Calculated properties

- SnTi2 (#139): BEEF-vdW density of states within about 0.2 eV of the Fermi level 1.165 states/eV per atom, mean Fermi velocity 1.808 10⁵ m/s
- Fe5Al (C2/m), Mn substituting for Fe (next to 8 Fe), 1 in 20: hybrid DFT (HSE06) density of states within about 0.4 eV of the Fermi level 0.345 states/eV per atom, spin polarisation near the Fermi level -30.80 %, net spin moment of the cell 56.14 μB, largest spin moment on one atom 3.705 μB
- KAgSe (P4/nmm), (100) surface, 13.3 Å film: r2SCAN+D3(BJ)-ATM theoretical band gap 0.9 eV
- γ′-AlNi3(311) surface, 4.2 Å thick film: vdW-DF2 work function 5.0 eV
- Al3Cu2 (#164), Cd substituting for Cu (CdCu), on 1 of 12 sublattice sites: PBEsol+D3(BJ) density of states within about 0.4 eV of the Fermi level 0.294 states/eV per atom
- Hf2As (#189): r2SCAN+SOC theoretical band gap 0.0 eV
- In8AuY2 (#123), neutral C at an interstitial site (C_i), 33-atom supercell, referenced to the pure elements: optPBE-vdW (remark: doubtful: it includes the strain energy of another functional's geometry) defect formation energy 2.0 eV
- Zn3Cd2S4Se(100) surface (#44), 7.9 Å thick film: DFT (LDA) ionization potential 6.1 eV
- AlSr2BaO (#123): DFT-PBEsol energy of formation -1.2 eV per atom
- Co2IrW, thin (010)-oriented layer, t_film ≈ 9 Å, surface ∥ parent {10-10}_hex: DFT-PBEsol net moment 0.2 μB per atom
- CuTiO3 (P-1), F substituting for O (site 3 of 3), 1 in 18: DFT (r2SCAN) lattice constant a 4.936 Å, lattice constant b 5.111 Å, lattice constant c 5.269 Å, mean distance from the doped site to its 3 nearest neighbours 2.072 Å, change in volume per atom 0.647 %
- U2RbKO6 (#225): hybrid DFT (HSE06) energy of formation -3.2 eV per atom
- S (#154), substitutional Ag dopant (AgS), on 1 of 54 sublattice sites: M08-SO (remark: doubtful) theoretical widest gap near the Fermi level 3.358 eV [measured: undoped S (native sulfur, Fddd): band gap 2.6 eV (approximate)]
- GaIn7Te4Se4 (#6), Bi substituting for Te (BiTe) (site 1 of 4), on 1 of 8 sublattice sites: PET-OMat-S (machine-learned potential) (remark: doubtful: it includes the strain energy of another functional's geometry) substitution energy 1.4 eV
- phenacite-type Ge3N4, Pt substituting for Ge (PtGe), on 1 of 12 sublattice sites: r2SCAN+SOC (remark: doubtful: it includes the strain energy of another functional's geometry) substitution energy 5.1 eV
- Sc4CoCu3 (P4/mmm), (110) surface, 6.7 Å film: DFT-PBEsol surface energy 1.5 J/m²
- Ga4Pt2RhBa (#166): DFT (r2SCAN) density of states within about 0.2 eV of the Fermi level 0.461 states/eV per atom
- HfCoNiGa (F-43m), (110) surface, 6.3 Å film: DFT-PBEsol density of states within about 0.2 eV of the Fermi level 0.734 states/eV per atom, largest spin moment on one atom 0.000 μB
- In6Al2Sb3P3As2 (Cm): DFT (r2SCAN) (remark: doubtful: the gap is so narrow that the bands may be crossed or inverted) theoretical band gap 0.1 eV
- Al4Co6WTi (#47): DFT-PBEsol density of states within about 0.4 eV of the Fermi level 0.681 states/eV per atom, spin polarisation near the Fermi level 7.11 %, largest spin moment on one atom 0.844 μB
- Cu3SbSe4 (#31), Te substituting for Se (TeSe) (site 1 of 3), on 1 of 16 sublattice sites: DFT (r2SCAN) lattice constant a 8.001 Å, lattice constant b 6.920 Å, lattice constant c 6.626 Å, mean distance from the doped site to its 4 nearest neighbours 2.602 Å, change in volume per atom 1.391 %
- Co4HfY (#216), neutral Co-site vacancy (VCo), periodic cell with 24 atoms: DFT (r2SCAN) mean outward shift of the defect site's first shell of neighbours 0.044 Å, largest shift of a host atom 0.227 Å
- CuPdV2 (#123), neutral Pd antisite on the vanadium site (Pd_V), 32-atom supercell, referenced to the pure elements: MACE-MPA-0 (machine-learned potential) defect formation energy -0.2 eV
- Cd4TeSe2S (Cm): HSE12 theoretical band gap 1.7 eV